Simulation summary

GaIn3Se3S [R3m] (under +4.5% shear between [1-100] and [0001]) was studied in optB86b-vdW, where its strain energy per atom equals 1.384 meV atom⁻¹ and its τ equals 0.310 GPa.
zinc-blende GaSb [F-43m] (+2.25% shear strain between [110] and [001]) was studied in r²SCAN, where its strain energy per atom equals 1.956 meV atom⁻¹ and its τ equals 0.968 GPa.